Task: estimate the DFT (r2SCAN) result for AgCuSb (F-43m, #216).
Answer: formation energy 0.24 eV per atom

Q: What does WC give for ordered InGaGeTe2.5Se0.5 (Amm2, #38) (remark: doubtful: it includes the strain energy of another functional's geometry)?
A: The formation energy is -0.22 eV per atom.

Task: estimate the rev-vdW-DF2 result for Sr3ZnAl3Si2 (P-62m, #189) (remark: doubtful: it includes the strain energy of another functional's geometry).
Answer: formation energy -0.32 eV per atom

Q: What does r2SCAN+rVV10 give for CrNi5 (F-43m) (remark: not the ground state)?
A: The formation energy is 0.18 eV per atom.

Q: What does hybrid DFT (HSE06) give for VFeSb (P63/mmc, #194) (remark: doubtful)?
A: The formation energy is 0.13 eV per atom.

Task: estimate the rVV10 result for SnZr2Se3Te3 (Cm).
Answer: formation energy -0.74 eV per atom

Task: estimate the DFT-PBEsol result for SnTaGe2 (Pmc21, #26).
Answer: formation energy 0.25 eV per atom

Task: estimate the WC result for ordered Ba0.5Sr0.5Si4O9 (P312, #149) (remark: doubtful: it includes the strain energy of another functional's geometry).
Answer: formation energy -2.92 eV per atom

Q: What does WC give for Al5P4Sb (I-4) (remark: doubtful: it includes the strain energy of another functional's geometry)?
A: The formation energy is -0.48 eV per atom.

Q: What does hybrid DFT (HSE06) give for NbAl (Cm, #8) (remark: doubtful: it includes the strain energy of another functional's geometry)?
A: The formation energy is -0.32 eV per atom.

Task: estimate the DFT (LDA) result for phosphorus(III) chloride (PCl3) (P63, #173).
Answer: formation energy -0.86 eV per atom

Q: What does hybrid DFT (HSE06) give for MoVP (P-62m, #189) (remark: doubtful: it includes the strain energy of another functional's geometry)?
A: The formation energy is -0.66 eV per atom.

Task: estimate the DFT-PBEsol result for Pb2Sn2MgTe5 (R3m, #160).
Answer: formation energy -0.42 eV per atom

Task: estimate the r2SCAN-L result for Co2NiZnN (P4/mmm, #123).
Answer: formation energy -0.13 eV per atom

Task: estimate the DFT (LDA) result for CaAuP (P63/mmc, #194) (remark: doubtful: it includes the strain energy of another functional's geometry).
Answer: formation energy -0.97 eV per atom

Q: What does MACE-MPA-0 (machine-learned potential) give for ordered InP0.25As0.25Sb0.5 (Cm, #8)?
A: The formation energy is -0.14 eV per atom.

Q: What does DFT-PBEsol give for Ga3Al2N4As (R3m)?
A: The formation energy is -0.69 eV per atom.

Q: What does hybrid DFT (HSE06) give for Ac2YTl3Te6 (C2/m, #12)?
A: The formation energy is -1.30 eV per atom.

Q: What does DFT-PBEsol give for TiAg3S4 (P-43m, #215)?
A: The formation energy is -0.49 eV per atom.

Q: What does vdW-DF-cx give for NaZn2AlS4 (I-42m, #121) (remark: doubtful: it includes the strain energy of another functional's geometry)?
A: The formation energy is -1.07 eV per atom.

Q: What does DFT-PBEsol give for La2AgCuSi2 (P-6m2, #187)?
A: The formation energy is -0.59 eV per atom.

Q: What does DFT-PBEsol give for Ta3Mo5 (Fmmm, #69)?
A: The formation energy is -0.11 eV per atom.

Task: estimate the DFT-PBEsol result for Fr2PbCl4 (I4/mmm).
Answer: formation energy -1.63 eV per atom

Task: estimate the DFT-PBEsol result for Cs2Mg2PBi (P4mm, #99).
Answer: formation energy -0.55 eV per atom